First-principles data

[r²SCAN] Ti4V2C3N3 (P4mm, tetragonal), neutral vanadium vacancy defect (next to 5 C and 1 N), pure-element reservoirs, 48-atom supercell: defect formation energy = 4.91 eV
[r²SCAN] molybdenum phosphide (Mo2P3) (P-6m2, hexagonal), neutral native phosphorus interstitial, 35-atom supercell, P-rich conditions: defect formation energy = 4.85 eV
[r²SCAN] NbRhCoGa (I-4m2), neutral Nb-on-Rh antisite, 32-atom cell, from the pure elements: defect formation energy = 1.99 eV
[TPSS] tin germanide (SnGe5) (P2_1, monoclinic), neutral interstitial hydrogen atom, 24-atom supercell, Sn-rich conditions (remark: doubtful: it includes the strain energy of another functional's geometry): defect formation energy = 0.82 eV
[MS-PBEl] Y3PdZn3Si2 (P31m), neutral Zn-on-Si antisite, 27-atom cell, from the pure elements (remark: doubtful: it includes the strain energy of another functional's geometry): defect formation energy = 0.89 eV
[r²SCAN] Mg3MoO6 (R-3), neutral Mg interstitial, 40-atom cell, from the pure elements: defect formation energy = -0.80 eV
[HSE06+D3(BJ)] NbMoSSe3 (Pmm2), neutral Nb vacancy (next to 6 Se), 24-atom cell, from the pure elements (remark: doubtful: it includes the strain energy of another functional's geometry): defect formation energy = 5.71 eV
[HSE06] GeSi7C7Sn (Cm, monoclinic), neutral silicon vacancy defect (site 4 of 7), pure-element reservoirs, 48-atom supercell (remark: doubtful: it includes the strain energy of another functional's geometry): defect formation energy = 1.55 eV
[PBEsol] IrCuB (Fdd2), neutral Cu interstitial, 24-atom cell, from the pure elements: defect formation energy = 1.28 eV
[r²SCAN-L] In2Au4SbBi (I4/mmm), neutral Au-on-Sb antisite, 32-atom cell, from the pure elements (remark: doubtful: it includes the strain energy of another functional's geometry): defect formation energy = 0.29 eV
[r²SCAN] hafnium tantalum vanadium carbide (HfTa4VC4) (R-3m, rhombohedral), neutral vanadium-on-hafnium antisite, pure-element reservoirs, 40-atom supercell: defect formation energy = 1.50 eV
[PET-MAD-S 1.6 (machine-learned potential)] Pb6SSe2Te3 (P1, triclinic), neutral lead vacancy defect (next to 4 Se and 2 Te), pure-element reservoirs, 24-atom supercell: defect formation energy = 1.40 eV
[LAK] HfTiMoPd intermetallic (P4mm, tetragonal), neutral hafnium-on-palladium antisite, pure-element reservoirs, 32-atom supercell (remark: doubtful: it includes the strain energy of another functional's geometry): defect formation energy = 2.46 eV
[HSE06] lead tin sulfide (Pb6SnS7) (Immm, orthorhombic), neutral lead vacancy defect (site 3 of 3), pure-element reservoirs, 28-atom supercell (remark: doubtful: it includes the strain energy of another functional's geometry): defect formation energy = 1.60 eV
[GAM] Nb3MoS7Se (R3m), neutral Nb vacancy (site 3 of 3), 36-atom cell, from the pure elements (remark: doubtful: it includes the strain energy of another functional's geometry): defect formation energy = 4.66 eV
[PBEsol] SnGe5Si8 (R3m), neutral Si vacancy (site 8 of 8), 42-atom cell, from the pure elements (remark: doubtful: a label or description may not fit the structure that was computed): defect formation energy = 3.06 eV
[BEEF-vdW] Mn3FeNi12 (Cmmm), neutral Ni vacancy (site 3 of 5), 32-atom cell, from the pure elements (remark: doubtful: it includes the strain energy of another functional's geometry): defect formation energy = 1.68 eV
[SevenNet-0 (machine-learned potential)] Co3Si (Fm-3m), neutral Si vacancy, 32-atom cell, Co-rich: defect formation energy = 1.73 eV
[LDA] Sc4SbTe3 (Cmmm, orthorhombic), neutral native scandium interstitial, pure-element reservoirs, 32-atom supercell (remark: doubtful: it includes the strain energy of another functional's geometry): defect formation energy = 2.02 eV
[PBEsol] strontium molybdenum aluminum oxide (Sr4MoAlO8) (Cmmm, orthorhombic), neutral strontium vacancy defect (site 1 of 2), pure-element reservoirs, 28-atom supercell: defect formation energy = 3.90 eV
[r²SCAN+D3(BJ)-ATM] MgZrGa2 intermetallic (P4/mmm, tetragonal), neutral gallium vacancy defect, pure-element reservoirs, 32-atom supercell: defect formation energy = 1.69 eV
[PBEsol] MgSnZn2O4 (Cm), neutral Zn vacancy (site 1 of 2), 32-atom cell, from the pure elements: defect formation energy = 1.35 eV
[vdW-DF-C09] BaSrZnAs2 (Cmc21), neutral Sr-on-Ba antisite, 30-atom cell, from the pure elements (remark: doubtful: it includes the strain energy of another functional's geometry): defect formation energy = 0.17 eV
[PBEsol] cesium silver gold selenide (CsAgAu2Se2) (C2/m, monoclinic), neutral gold-on-cesium antisite, pure-element reservoirs, 36-atom supercell: defect formation energy = 3.91 eV